With DFT-PBEsol, we obtain for rhombohedral zinc scandium aluminum oxide Zn2ScAl3O8 (R-3m) an energy of formation of -2.77 eV per atom.

Calculations on alpha-CsCrCl3 (P6_3/mmc) (spins ferromagnetic) with DFT (LDA) (remark: doubtful: it includes the strain energy of another functional's geometry) yield an energy of formation of -1.63 eV per atom.